Within r2SCAN+rVV10, CdGeNa2Se4 (Pc, no. 7) is found to have a formation energy from the elements of -0.81 eV/atom.
Within r2SCANh, AlNbO6Ra2 (Fm-3m, no. 225) is found to have an atomic volume of 13.2 Å³ per atom.
Within r2SCAN, MoU2 (P6/mmm, no. 191) is found to have a formation energy from the elements of 0.04 eV/atom.
La2PdCuGe6 (P4mm) was studied in PBEsol, where its formation energy from the elements equals -0.62 eV/atom.
F24Fe8K3 (Pm-3m, no. 221) was studied in r2SCAN+U+rVV10, where its net spin moment equals 0.09 Bohr magnetons per atom.
Within r2SCAN+rVV10, under hydrostatic pressure, Co3Na3Ni11O28 (P1, no. 1) is found to have a bulk modulus from hydrostatic compression of 59 GPa.
Fe6OF11 (Amm2) was studied in r2SCAN+U, where its maximum local magnetic moment equals 3.97 μB, its Js equals 0.05 T and its energy advantage of parallel spin alignment over the best alternative arrangement equals -46 meV per magnetic atom.
Within r2SCAN, CrCuAlSi (P4/nmm) is found to have a bulk elastic modulus of 161 GPa.